Calculated properties

The (110) facet of CsCl-type thallium monoiodide (14.9 Å slab) was studied in SCAN (remark: doubtful: it includes the strain energy of another functional's geometry), where its E_surf equals 0.15 J m-2.
Within PBEsol, BaSrSbVO6 in F-43m is found to have an atomic volume of 12.8 Å3/atom.
Within PBEsol, Hf2ZrTiO8 in P2/m is found to have an average distance between Hf and its 6 nearest neighbours of 2.082 Å.
CoPd2NiGe4 in Pm was studied in r²SCAN, where its electronic density of states near the Fermi level (within about 0.4 eV) equals 0.327 states/eV per atom.
The (110) surface of zinc-blende CdSe in F-43m (6.4 Å film) was studied in PBE+D3(BJ), where its calculated band gap equals 1.49 eV. Measurements on bulk CdSe (zincblende, F-43m) find a band gap of 1.67 eV.
In3Ga2P3SbAs in Pm was studied in PET-MAD-S 1.6 (machine-learned potential), where its atomic volume equals 25.7 Å3/atom.
Zn4CdS4Se in Cm was studied in PBE, where its calculated band gap equals 1.58 eV.
Si8Ge7S in Cm (near pair) was studied in r²SCAN (remark: doubtful: it includes the strain energy of another functional's geometry), where its binding energy E_b of the defect pair (negative for attraction) equals -1.118 eV.